Simulation summary

According to PBE, tin substituting for indium (Sn_In) in In2GaAs3 [I-4m2, no. 119] (25% Sn doping) has a lattice constant a of 4.306 Å, a lattice constant c of 18.34 Å, a mean distance from the doped site to its 4 nearest neighbours of 2.705 Å and a change in volume per atom of 2.575 %.
According to PBE, a neutral sodium vacancy defect (Vac_Na) (4-fold site) in Na3BN2 [P21/c, no. 14] (vs. pure elements, 24 atoms/cell) has a formation energy of 2.3 eV.
According to r2SCAN, CdSiBi2(110) surface [I-42d, no. 122] (6.9-Å-thick slab) has an ionization potential of 4.5 eV.
At the mBJ level, Hf2PbSiO8 [I-4m2, no. 119] shows a mean electron effective mass of 0.86 electron masses.
According to GLLB-SC, a two-dimensional structure of orthorhombic GeS [Pnma, no. 62] (2 monolayers) has a mean electron effective mass of 0.40 electron masses.
At the PBE level, ordered Al0.75In1.25O3 [P1, no. 1] shows a volume of 11 Å³ per atom.
At the HSE06 level, a two-dimensional structure of ordered Ta0.5Nb0.5Se0.5S0.5Te (remark: doubtful: the step to a band edge, which was taken from another method's bands, may not hold here) shows a work function of 5.3 eV.
According to LDA, a two-dimensional structure of FeNiI2Br2 (remark: doubtful: it includes the strain energy of another functional's geometry) has an energy of mixing from NiIBr and FeIBr as such sheets of 4.686 meV/atom.
At the PBEsol level, ordered Hf0.5Zr0.5O2 [Pc, no. 7] shows a lattice constant a of 5.048 Å, a lattice constant b of 5.026 Å and a lattice constant c of 5.231 Å.
According to Stillinger-Weber (force field), ordered CdSe0.75S0.25 [P-43m, no. 215] has a volume of 27 Å³ per atom.
According to r2SCAN, zinc blende InSb(110) surface (13.8-Å-thick slab) has an electron affinity of 3.9 eV. As measured, it has an electron affinity of 4.59 eV (single crystal, (110) face, photoelectric threshold minus gap).
According to r2SCAN, a neutral gallium self-interstitial (Ga_i) in ordered ScIn0.5Ga0.5O3 [R3, no. 146] (40-atom host supercell) has a calculated widest gap near the Fermi level of 2.338 eV and a calculated gap between filled and empty levels of 0.000 eV.